DFT results

formula; case; theory; remark; harmonic wavenumber [cm-1]
a-SiO2 surface at a coverage of 4.1 OH/nm²; "band of the antisymmetric Si-O stretch of OH bonded to Si (mixed with the bend of OH bonded to Si; Si-O stretch of OH bonded to Si; one mode per cell), 1.5 nm² cell"; PBEsol; "such values missed their lab check in r2SCAN+rVV10; one small patch, and a learned potential made the glass"; 1049